formula & space group & system & theory & remark & highest phonon wavenumber at q = 0 (without LO–TO splitting) [cm-1] \\
\hline
HfNbN2 & P-3m1 & - & PET-OMat-S (machine-learned potential) & without LO-TO splitting & 648 \\
In2GaSe2S & Cm & - & SevenNet-l3i5+D3(BJ) (machine-learned potential) & without LO-TO splitting & 282 \\
K2Na3Cl5 & I4/mmm & - & GGA-PBEsol & without LO-TO splitting & 231 \\
BaSrF2I2 & P21/m & - & SevenNet-0 (machine-learned potential) & without LO-TO splitting & 321 \\
Bi2Te2S & R-3m & 2D form, 1 layer & PBE+D3(BJ) & without LO-TO splitting & 229 \\
Li2NbBiO6 & R-3 & - & SevenNet-l3i5 (machine-learned potential) & without LO-TO splitting & 724 \\
ScVAlAs & Pmn21 & - & GGA-PBEsol & without LO-TO splitting & 385 \\
In3GaAlP5 & R3m & - & SevenNet-0 (machine-learned potential) & without LO-TO splitting & 391 \\
Mg5S4Te & R-3m & - & MACE-MPA-0 (machine-learned potential) & without LO-TO splitting & 345 \\
In3Al2PAs4 & Cm & - & PET-OMat-S (machine-learned potential) & without LO-TO splitting & 395 \\
Na3AsSe4 & P-421c & - & PET-MAD-S 1.6+D3(BJ) (machine-learned potential) & without LO-TO splitting & 301 \\
TiNiSi2 & Pmmn & - & GGA-PBEsol & without LO-TO splitting & 441 \\